First-principles data

Task: estimate the r²SCAN+rVV10 result for the reaction ZrCl4 → ZrCl3* + Cl* (dissociative adsorption) on bare Si(100), with buckled dimers (p(2×2)) (in-plane supercell area of 1.18 nm²).
Answer: change in the cell's outward dipole (with the products adsorbed, from the surface before the step) 0.03 e Å